DFT results

compound	symmetry	theory	remark	result
LiInSi<sub>2</sub>O<sub>6</sub> pyroxene	-	DFT-r2SCAN	-	rms displacement at 298 K (Li, a) 0.132 Å; rms displacement at 298 K (Li, b) 0.123 Å; rms displacement at 298 K (Li, c) 0.099 Å; rms displacement at 298 K (In, a) 0.070 Å; rms displacement at 298 K (In, b) 0.071 Å; rms displacement at 298 K (In, c) 0.061 Å
AlO(OH)	Cmc21	DFT-r2SCAN	signs depend on the cell's orientation	second-harmonic coefficient (d32) 0.89 pm/V; second-harmonic coefficient (d33) 0.53 pm/V; second-harmonic coefficient (d31) -0.10 pm/V
rhombohedral boron nitride	-	r2SCAN and r2SCAN+rVV10	-	largest Pockels coefficient 4.11 pm/V; largest n3r 39.2 pm/V; largest n3r over the permittivity along the field 6.30 pm/V
Li<sub>2</sub>Ta<sub>4</sub>O<sub>11</sub> (lithium tantalum oxide)	R-3c, rhombohedral	DFT-r2SCAN	-	highest polar longitudinal frequency 917 cm-1